Computed values

Hf$_{0.5}$Zr$_{0.5}$O$_2$:Ge (Pca2₁, Ge on 6.25% of cation sites), (111) film, biaxial strain ε = -2%, one quasi-random cation arrangement in a Hf$_{15}$Zr$_{15}$Ge$_2$O$_{64}$ cell by r2SCAN+rVV10 => Bader charge of Ge (average) 2.53 e, Bader charge of Hf (average) 2.72 e, Bader charge of Zr (average) 2.69 e, Bader charge of O (average) -1.35 e
bare Ru(0001) surface, reaction Ti(NMe2)4 → Ti(NMe2)3* + NMe2* (Ti(NMe2)4 = tetrakis(dimethylamido)titanium) at a full inhibitor layer of acetic acid (bound by AcOH → C2H3O2* + ½ H2; 7.6 per nm²), at a gas pressure of 10 Pa, in a 1.57 nm² simulation cell by transition-state theory on rev-vdW-DF2//r2SCAN+rVV10 (remark: not checked against measurements; from a constrained structure, not a true saddle; its electronic state is in doubt; the final products' energy is unknown; the inhibitors move aside, over an unknown barrier; with estimated vibrations) => log10 of the net rate per site in s⁻¹ at 150 °C, ignoring competing reactions -80.7, log10 of the net rate per site in s⁻¹ at 250 °C, ignoring competing reactions -66.6, log10 of the net rate per site in s⁻¹ at 350 °C, ignoring competing reactions -57.0
pristine Mo(110), surface Mo atom (bonded to 10 Mo, and to Cl of the adsorbate; level with the adsorbate-free surface's top heavy atom) beside intact adsorbed HfCl4, coverage 0.89 × 10¹⁴ cm⁻² by r2SCAN+rVV10 => smallest bonded Mo–Mo distance 2.67 angstrom, Mo-Mo bond length (max) 3.17 angstrom, length of the Mo-Cl bond to the adsorbed species 2.72 angstrom
underdense amorphous InGaZnO$_4$ of density 4.75 g/cm³, O atom (neighbours Zn at 1.84 Å (which has 3 O), Zn at 1.85 Å (4 O), Zn at 1.96 Å (4 O)), defect-free, melt-quenched sample 6 by r2SCAN ΔSCF (remark: not checked against measurements; a learned potential made the glass) => ΔBE(O 1s) relative to the O mean in the defect-free film -0.30 eV